Within HSE06 on r2SCAN+rVV10 geometries, a (110)-oriented SrTiO₃/LaAlO₃ perovskite superlattice (alternating 1 and 1 cation planes, zero stress) (remark: not checked against measurements) is found to have an energy relative to 0.5 perovskite SrTiO3 + 0.5 perovskite LaAlO3 of 80.0 meV per formula unit.